Calculated properties

Crystal, System, Theory, Remark, Result
c-BAs, "N at the As position, charge q = 0, n_def = 1×10²⁰ cm⁻³", HSE06 (partly with r2SCAN force constants) + T-matrix and Boltzmann transport, the same calculation in r2SCAN missed its lab check, lattice thermal conductivity at room temperature with a boundary scattering length of 20 nm 19.9 W m-1 K-1; lattice thermal conductivity at room temperature with a boundary scattering length of 100 nm 58.0 W m-1 K-1; lattice thermal conductivity at room temperature with a boundary scattering length of 1000 nm 139 W m-1 K-1
"interstitial oxygen at an asymmetric 70° grain boundary in hexagonal close-packed ruthenium, boundary planes (10 -6 -4 1)/(8 -6 -2 -9)", "rank 3 among 137 sites, lowest MLIP energy first, solute density 0.99 nm⁻²", LAK + Landauer transport, the same calculation in r2SCAN missed its lab check on pure metals' clean boundaries, solute-induced increase in specific grain boundary resistance 0.013 fΩ m²; RA 0.779 fΩ m²; mean reflection coefficient for electrons arriving from the (10 -6 -4 1) grain 52.3 %; mean reflection coefficient for electrons arriving from the (8 -6 -2 -9) grain 58.0 %; specific Landauer conductance (per unit area) 0.7084 ×10¹⁵ S/m²
coincidence interface of Ru(0001) with O-terminated α-quartz SiO2(0001), "13:4 lattice match, 13.9° rotation, strains of -0.9% and -0.9% in SiO2", PBEsol, the same calculation in r2SCAN missed its lab check; an idealized interface; the bare oxygen-rich face may have a lower form, adhesion work 4.21 J/m²
"e + NiOI → O + NiI+ + 2e (dissociative ionization, gas phase)", -, PBE0-D3(BJ)//ωB97X-D3(BJ), not checked against measurements; a ground state's spin is unsure, 0 K thermochemical threshold energy 11.65 eV
AlCl3 on bare C54-phase TiSi2(001), "undissociated, 0.64 molecules/nm²", r2SCAN+rVV10, "the thin slab distorts; the surface is metastable, as it has a lower form; at best metastable, as a reacted form is lower in r2SCAN+rVV10; a bond of the surface opens", surface distortion energy 0.66 eV; E_def(adsorbate) 2.74 eV; E_int between the deformed adsorbate and surface -6.42 eV; Ec^nl contribution to E_ads -0.45 eV; ΔZPE_ads 0.01 eV; top harmonic vibrational wavenumber of the adsorbate 377 1/cm
HfO2 in the tetragonal P42/nmc phase, "epitaxially strained to the (001) plane of the polar phase at +1% biaxial strain, in its own lowest-energy orientation", PBEsol, not checked against measurements, ε∞ (mean) 5.14
isolated slab of 6 cation layers cut parallel to the (100) plane of β-Ga2O3 (space group C2/m), "indexed on a 12.2 × 3.0 × 5.8 Å cell, 2×1 cell, with 1 × (O added as a peroxide) on each face per 35 Å² cell", one-shot HSE06 on r2SCAN+rVV10 orbitals and geometries, this method missed its lab check; the k-mesh can miss a band edge, ionisation energy I from bulk Ev (mean of top and bottom faces) 8.80 eV
pristine α-Al2O3(0001), "reaction Hf(NEtMe)4 → Hf(NEtMe)3* + NEtMe* (dissociative adsorption), 1.37 nm² slab cell", ωB97M-V//r2SCAN+rVV10, not checked against measurements, "precursor-state adsorption energy before reaction (negative = bound) -6.58 eV; E_rxn (product vs. separated reactants) -6.07 eV; ΔE_rxn from the separated reactants to the product, at the most favourable site found -6.46 eV"
a free-standing (100) film of 6 cation layers cut from monoclinic (P21/c) Hf0.5Zr0.5O2, "Hf and Zr in alternate planes, with 1 HF taken up on each face per 27 Å² cell", r2SCAN+rVV10, not checked against measurements; sensitive to the arrangement of H, "absolute vacuum-level difference between the two surfaces 0.00 eV; ionization potential change ΔI compared with the bare slab (bulk valence band top to vacuum level, both faces averaged) 0.45 eV"
P21/c-Hf0.5Zr0.5O2, "epitaxially strained to the (101) plane of the polar phase at -1% biaxial strain, in its own lowest-energy orientation, single Hf16Zr16O64 SQS", r²SCAN, not checked against measurements; the monoclinic phase is strongly distorted, "mean static k value at fixed strain 46.9; static permittivity normal to the film (at fixed strain, with its long axis at about 45° to the film's normal, its twofold axis in the film's plane and the normal within its acute angle) 31.6; ε∞ (mean) 4.67; smallest principal value of εr^S (static) 17.0; median principal value of the static relative permittivity tensor, constant strain 28.4; largest principal static dielectric constant at fixed strain 95.3"
reaction WH(Cp)* → WH* + (Cp)* on W(110), -, harmonic transition-state theory on rev-vdW-DF2, this method missed its lab check on barriers, "log10 k_fwd (s⁻¹) at 200 °C 6.8; log10 k_fwd (s⁻¹) at 300 °C 7.7; log10 k_fwd (s⁻¹) at 400 °C 8.4; log10 of the site-normalized backward rate constant in s⁻¹ at unit coverages, 300 °C 11.1"
CF2 adsorbed on amorphous SiO2 with 4.1 OH per nm², "coverage 0.69 per nm², reacted: its C on 1 O and 1 Si, inserted into a surface bond, and in the surface 1 Si-O bond opened", rev-vdW-DF2//r2SCAN+rVV10, "the same calculation in r2SCAN+rVV10 missed its lab check; one small patch, and a learned potential made the glass; the surface is metastable, as it has a lower form; other products may be lower", "ΔE_ads, reactive, from the gas phase (exothermic < 0) -1.60 eV"